FePtBr$_6$ (C2/c) by r2SCAN+U+rVV10 -> m*$_e$ (∥ layers) 3.4 m0, density of states effective mass for electrons 5.6 m0, effective density of states in the conduction band at 300 K 3.3e+20 cm^-3, energy offset of the next same-spin conduction band 0.00 eV, effective mass (holes) 9.4 m0, intralayer hole effective mass 7.0 m0
Y$_2$S$_2$BrCl (Pmm2) by r2SCAN+rVV10 -> m*$_e$ (∥ layers) 0.95 m0, density of states effective mass for electrons 1.3 m0, effective density of states in the conduction band at 300 K 3.8e+19 cm^-3, gap to the next-higher conduction band 0.05 eV, effective mass (holes) 0.62 m0, intralayer hole effective mass 0.41 m0
CrPSe2S2 (C2/m) by r2SCAN+rVV10 -> m*$_e$ (∥ layers) 0.60 m0, density of states effective mass for electrons 1.2 m0, effective density of states in the conduction band at 300 K 3.5e+19 cm^-3, energy offset of the next same-spin conduction band 0.30 eV, effective mass (holes) 3.1 m0, intralayer hole effective mass 2.1 m0
Bi$_2$O$_3$ (Pbcn) by r2SCAN+rVV10 -> m*$_e$ (∥ layers) 0.72 m0, density of states effective mass for electrons 2.5 m0, effective density of states in the conduction band at 300 K 9.8e+19 cm^-3, gap to the next-higher conduction band 0.00 eV, effective mass (holes) 2.0 m0, intralayer hole effective mass 1.9 m0
GeP$_2$ (Pbam) by r2SCAN+rVV10 -> m*$_e$ (∥ layers) 0.25 m0, density of states effective mass for electrons 0.97 m0, effective density of states in the conduction band at 300 K 2.4e+19 cm^-3, gap to the next-higher conduction band 0.00 eV, effective mass (holes) 0.62 m0, intralayer hole effective mass 0.57 m0
beta′-As$_2$Te$_3$ by r2SCAN+rVV10 -> m*$_e$ (∥ layers) 0.093 m0, density of states effective mass for electrons 0.33 m0, effective density of states in the conduction band at 300 K 4.7e+18 cm^-3, gap to the next-higher conduction band 0.04 eV, effective mass (holes) 0.30 m0, intralayer hole effective mass 0.32 m0; vs experimental value: As2Te3 (monoclinic, P21/c): hole mass 0.5 m_e (density-of-states)
Nb$_2$SiTe$_4$ (P2$_1$/c) by r2SCAN+rVV10 -> m*$_e$ (∥ layers) 0.33 m0, density of states effective mass for electrons 0.81 m0, effective density of states in the conduction band at 300 K 1.8e+19 cm^-3, gap to the next-higher conduction band 0.08 eV, effective mass (holes) 0.90 m0, intralayer hole effective mass 0.75 m0
KCeHg$_2$Br$_8$ (P$\bar{1}$) by r2SCAN+rVV10 -> m*$_e$ (∥ layers) 0.57 m0, density of states effective mass for electrons 0.58 m0, effective density of states in the conduction band at 300 K 1.1e+19 cm^-3, energy offset of the next same-spin conduction band 0.28 eV, separation between the spin-up and spin-down conduction band minima 0.01 eV, m$_h$* (DOS) 19 m0
AgBr$_7$ (P$\bar{1}$) by r2SCAN+rVV10 -> m*$_e$ (∥ layers) 0.39 m0, density of states effective mass for electrons 1.6 m0, effective density of states in the conduction band at 300 K 4.9e+19 cm^-3, gap to the next-higher conduction band 0.14 eV, effective mass (holes) 2.5 m0, intralayer hole effective mass 2.3 m0
BaSbSe$_2$F (P$\bar{1}$) by r2SCAN+rVV10 -> m*$_e$ (∥ layers) 0.35 m0, density of states effective mass for electrons 1.1 m0, effective density of states in the conduction band at 300 K 2.7e+19 cm^-3, gap to the next-higher conduction band 0.32 eV, effective mass (holes) 2.9 m0, intralayer hole effective mass 2.0 m0
W4PCl11 (P1) by r2SCAN+U+rVV10 -> m*$_e$ (∥ layers) 1.6 m0, density of states effective mass for electrons 3.4 m0, effective density of states in the conduction band at 300 K 1.6e+20 cm^-3, energy offset of the next same-spin conduction band 0.03 eV, effective mass (holes) 8.4 m0, intralayer hole effective mass 5.8 m0
Pb$_3$(XeF$_2$)$_{11}$(PF$_6$)$_6$ (C2/m) by r2SCAN+rVV10 -> m*$_e$ (∥ layers) 1.2 m0, density of states effective mass for electrons 1.4 m0, effective density of states in the conduction band at 300 K 4.2e+19 cm^-3, gap to the next-higher conduction band 0.00 eV, effective mass (holes) 6.3 m0, intralayer hole effective mass 4.4 m0
Ti$_2$IBr$_3$ (Pmn2$_1$) by r2SCAN+U+rVV10 -> m*$_e$ (∥ layers) 3.7 m0, density of states effective mass for electrons 5.9 m0, effective density of states in the conduction band at 300 K 3.6e+20 cm^-3, energy offset of the next same-spin conduction band 0.01 eV, effective mass (holes) 8.7 m0, intralayer hole effective mass 5.8 m0
RbH$_2$ICl$_8$ (P$\bar{1}$) by r2SCAN+rVV10 -> m*$_e$ (∥ layers) 5.1 m0, density of states effective mass for electrons 6.1 m0, effective density of states in the conduction band at 300 K 3.8e+20 cm^-3, gap to the next-higher conduction band 0.02 eV, effective mass (holes) 5.3 m0, intralayer hole effective mass 8.3 m0
Pb$_2$IrBr$_8$ (P$\bar{1}$) by r2SCAN+rVV10 -> m*$_e$ (∥ layers) 2.0 m0, density of states effective mass for electrons 6.5 m0, effective density of states in the conduction band at 300 K 4.1e+20 cm^-3, energy offset of the next same-spin conduction band 1.90 eV, effective mass (holes) 3.5 m0, intralayer hole effective mass 3.1 m0
C$_8$H$_8$Cl$_2$N$_4$Zn (Ccce) by r2SCAN+rVV10 -> m*$_e$ (∥ layers) 5.6 m0, density of states effective mass for electrons 3.6 m0, effective density of states in the conduction band at 300 K 1.7e+20 cm^-3, gap to the next-higher conduction band 0.00 eV, effective mass (holes) 4.0 m0, intralayer hole effective mass 3.9 m0
ScTeCl (Pmmn) by r2SCAN+rVV10 -> m*$_e$ (∥ layers) 1.1 m0, density of states effective mass for electrons 2.6 m0, effective density of states in the conduction band at 300 K 1.1e+20 cm^-3, gap to the next-higher conduction band 0.00 eV, effective mass (holes) 0.37 m0, intralayer hole effective mass 0.25 m0
RbLiPbS$_2$ (C2/m) by r2SCAN+rVV10 -> m*$_e$ (∥ layers) 0.32 m0, density of states effective mass for electrons 0.42 m0, effective density of states in the conduction band at 300 K 6.9e+18 cm^-3, gap to the next-higher conduction band 0.81 eV, effective mass (holes) 2.4 m0, intralayer hole effective mass 3.7 m0
TbPaSe$_4$ (C2/m) by r2SCAN+rVV10 -> m*$_e$ (∥ layers) 4.0 m0, density of states effective mass for electrons 10 m0, effective density of states in the conduction band at 300 K 8e+20 cm^-3, gap to the next-higher conduction band 0.00 eV, effective mass (holes) 0.64 m0, intralayer hole effective mass 0.57 m0
V$_2$O$_5$ (P2$_1$/c) by r2SCAN+rVV10 -> m*$_e$ (∥ layers) 0.80 m0, density of states effective mass for electrons 1.3 m0, effective density of states in the conduction band at 300 K 3.7e+19 cm^-3, gap to the next-higher conduction band 0.04 eV, effective mass (holes) 5.2 m0, intralayer hole effective mass 4.3 m0
CoHPO$_3$·H$_2$O (Pca2$_1$) by r2SCAN+U+rVV10 -> m*$_e$ (∥ layers) 12 m0, density of states effective mass for electrons 13 m0, effective density of states in the conduction band at 300 K 1.2e+21 cm^-3, energy offset of the next same-spin conduction band 0.00 eV, effective mass (holes) 6.6 m0, intralayer hole effective mass 4.4 m0
MgMn2Br6 (C2/m) by r2SCAN+U+rVV10 -> m*$_e$ (∥ layers) 1.3 m0, density of states effective mass for electrons 4.2 m0, effective density of states in the conduction band at 300 K 2.2e+20 cm^-3, energy offset of the next same-spin conduction band 0.21 eV, effective mass (holes) 1.8 m0, intralayer hole effective mass 1.2 m0
Na$_4$GeSe$_4$·14H$_2$O (C2) by r2SCAN+rVV10 -> m*$_e$ (∥ layers) 0.60 m0, density of states effective mass for electrons 0.63 m0, effective density of states in the conduction band at 300 K 1.2e+19 cm^-3, gap to the next-higher conduction band 1.13 eV, effective mass (holes) 27 m0, intralayer hole effective mass 36 m0
Mn3GeS7 (P1) by r2SCAN+rVV10 -> m*$_e$ (∥ layers) 0.77 m0, density of states effective mass for electrons 2.1 m0, effective density of states in the conduction band at 300 K 7.8e+19 cm^-3, energy offset of the next same-spin conduction band 0.02 eV, effective mass (holes) 1.9 m0, intralayer hole effective mass 1.3 m0
CuCoCl$_3$ (C2/m) by r2SCAN+U+rVV10 -> m*$_e$ (∥ layers) 9.1 m0, density of states effective mass for electrons 8.6 m0, effective density of states in the conduction band at 300 K 6.3e+20 cm^-3, energy offset of the next same-spin conduction band 0.00 eV, effective mass (holes) 3.4 m0, intralayer hole effective mass 2.3 m0
InGaSn$_2$S$_5$ (Cmc2$_1$) by r2SCAN+rVV10 -> m*$_e$ (∥ layers) 0.42 m0, density of states effective mass for electrons 2.2 m0, effective density of states in the conduction band at 300 K 8.2e+19 cm^-3, gap to the next-higher conduction band 0.00 eV, effective mass (holes) 0.65 m0, intralayer hole effective mass 0.55 m0
AlSe$_2$ (C2/m) by r2SCAN+rVV10 -> m*$_e$ (∥ layers) 0.40 m0, density of states effective mass for electrons 0.53 m0, effective density of states in the conduction band at 300 K 9.8e+18 cm^-3, gap to the next-higher conduction band 1.09 eV, effective mass (holes) 0.54 m0, intralayer hole effective mass 0.38 m0
C8H8NO9Pr (P-1) by r2SCAN+rVV10 -> m*$_e$ (∥ layers) 8.2 m0, density of states effective mass for electrons 4.8 m0, effective density of states in the conduction band at 300 K 2.7e+20 cm^-3, gap to the next-higher conduction band 0.37 eV, effective mass (holes) 13 m0, intralayer hole effective mass 21 m0
CuC5N2H5I (P-1) by r2SCAN+rVV10 -> m*$_e$ (∥ layers) 2.5 m0, density of states effective mass for electrons 5.0 m0, effective density of states in the conduction band at 300 K 2.8e+20 cm^-3, gap to the next-higher conduction band 1.10 eV, effective mass (holes) 4.1 m0, intralayer hole effective mass 4.6 m0
SrH$_2$Cl$_2$ (C2/m) by r2SCAN+rVV10 -> m*$_e$ (∥ layers) 1.1 m0, density of states effective mass for electrons 3.8 m0, effective density of states in the conduction band at 300 K 1.9e+20 cm^-3, gap to the next-higher conduction band 0.73 eV, effective mass (holes) 5.2 m0, intralayer hole effective mass 5.0 m0
MgV2I6 (C2/m) by r2SCAN+U+rVV10 -> m*$_e$ (∥ layers) 1.7 m0, density of states effective mass for electrons 4.3 m0, effective density of states in the conduction band at 300 K 2.2e+20 cm^-3, energy offset of the next same-spin conduction band 0.02 eV, effective mass (holes) 4.8 m0, intralayer hole effective mass 4.5 m0
C2H8AgClN2O4 (P21/c) by r2SCAN+rVV10 -> m*$_e$ (∥ layers) 1.1 m0, density of states effective mass for electrons 1.9 m0, effective density of states in the conduction band at 300 K 6.4e+19 cm^-3, gap to the next-higher conduction band 0.16 eV, effective mass (holes) 3.7 m0, intralayer hole effective mass 3.0 m0